We ran r2SCAN on tetragonal Hf2VB2 [P4/mbm] (remark: metallic, and in good metals electrons carry most of the heat) and found that its bulk over shear modulus is 1.27, its longitudinal sound speed is 5.96 km/s, its transverse sound speed is 3.69 km/s, its mean sound speed is 4.07 km/s, its Debye temperature is 513 K and its minimum lattice thermal conductivity is 1.3 W/(m K). We ran r2SCAN on tetragonal Ti9ZnAl2 [P4/mmm] (remark: metallic, and in good metals electrons carry most of the heat) and found that its bulk over shear modulus is 1.68, its longitudinal sound speed is 6.49 km/s, its transverse sound speed is 3.74 km/s, its mean sound speed is 4.15 km/s, its Debye temperature is 486 K and its minimum lattice thermal conductivity is 1.2 W/(m K). When monoclinic Fe2(PO4)Cl [C2/c] is calculated with r2SCAN+U, the bulk over shear modulus is 3.28, the longitudinal sound speed is 6.01 km/s, the transverse sound speed is 2.80 km/s, the mean sound speed is 3.15 km/s, the Debye temperature is 392 K and the minimum lattice thermal conductivity is 1.1 W/(m K). We ran r2SCAN+rVV10 on Ca2BiAs2 [P4/mbm] (remark: metallic, and in good metals electrons carry most of the heat) and found that its bulk over shear modulus is 2.07, its longitudinal sound speed is 3.97 km/s, its transverse sound speed is 2.15 km/s, its mean sound speed is 2.40 km/s, its Debye temperature is 243 K and its minimum lattice thermal conductivity is 0.53 W/(m K). We ran r2SCAN on Hf2Ta2Rh [I4/mmm] (remark: metallic, and in good metals electrons carry most of the heat) and found that its bulk over shear modulus is 2.68, its longitudinal sound speed is 4.16 km/s, its transverse sound speed is 2.08 km/s, its mean sound speed is 2.33 km/s, its Debye temperature is 263 K and its minimum lattice thermal conductivity is 0.67 W/(m K). We ran r2SCAN on tetragonal Pt4Cu3Al [I4/mmm] (remark: metallic, and in good metals electrons carry most of the heat) and found that its bulk over shear modulus is 3.12, its longitudinal sound speed is 4.48 km/s, its transverse sound speed is 2.12 km/s, its mean sound speed is 2.39 km/s, its Debye temperature is 298 K and its minimum lattice thermal conductivity is 0.85 W/(m K). When fcc TbH3 is calculated with r2SCAN (remark: metallic, and in good metals electrons carry most of the heat), the bulk over shear modulus is 3.05, the longitudinal sound speed is 4.34 km/s, the transverse sound speed is 2.07 km/s, the mean sound speed is 2.33 km/s, the Debye temperature is 338 K and the minimum lattice thermal conductivity is 1.1 W/(m K). When monoclinic La2Mg3Co2Al [Cm] is calculated with r2SCAN (remark: metallic, and in good metals electrons carry most of the heat), the bulk over shear modulus is 1.77, the longitudinal sound speed is 4.37 km/s, the transverse sound speed is 2.48 km/s, the mean sound speed is 2.76 km/s, the Debye temperature is 297 K and the minimum lattice thermal conductivity is 0.68 W/(m K). When monoclinic Pd6AgAu [C2/m] is calculated with r2SCAN (remark: metallic, and in good metals electrons carry most of the heat), the bulk over shear modulus is 3.58, the longitudinal sound speed is 4.28 km/s, the transverse sound speed is 1.93 km/s, the mean sound speed is 2.18 km/s, the Debye temperature is 260 K and the minimum lattice thermal conductivity is 0.73 W/(m K). When orthorhombic La2Al3Sn3 [Pmmm] is calculated with r2SCAN (remark: metallic, and in good metals electrons carry most of the heat), the bulk over shear modulus is 2.43, the longitudinal sound speed is 3.91 km/s, the transverse sound speed is 2.01 km/s, the mean sound speed is 2.25 km/s, the Debye temperature is 230 K and the minimum lattice thermal conductivity is 0.52 W/(m K). When trigonal RbK2YV2O8 [P-3m1] is calculated with r2SCAN, the bulk over shear modulus is 1.69, the longitudinal sound speed is 5.15 km/s, the transverse sound speed is 2.96 km/s, the mean sound speed is 3.29 km/s, the Debye temperature is 383 K and the minimum lattice thermal conductivity is 0.94 W/(m K). We ran r2SCAN+U on monoclinic Pb(VO)2(PO4)2 [P21/c] and found that its bulk over shear modulus is 2.58, its longitudinal sound speed is 5.12 km/s, its transverse sound speed is 2.59 km/s, its mean sound speed is 2.90 km/s, its Debye temperature is 371 K and its minimum lattice thermal conductivity is 1.1 W/(m K).